Calculated properties

## Sn3PbTe4 in Pm-3m
HSE06 results
remark: doubtful: it includes the strain energy of another functional's geometry
E<sub>mix</sub> (ref. PbTe and SnTe, both Fm-3m): 6.618 meV atom⁻¹